Simulation summary

[HSE06 (relaxed in HSE06)] Cl on O's site in amorphous InGaZnO4 (cooled at 270 K/ps), Fermi level at the conduction band minimum, against ½Cl2 and ½O2 (remark: a learned potential made the glass; not checked against measurements): σ of the defect formation energy E^f over all sampled sites for q = +1 = 0.74 eV